DFT results

Formula, Space group, System, Functional, Remark, Direction-averaged hole mass mh (harmonic mean) [m_0]
LiTiRhSn, F-43m, at the lattice parameters of LiZrRhSn, DFT (PBEsol), doubtful, 1.036
SnMg5Se4Te2, P3m1, -, EV93, -, 2.112
YHfNO2, I2_12_12_1, -, DFT (r2SCAN), -, 1.027
C9Fe3O9Te2, P-1, -, rVV10, doubtful, 4.204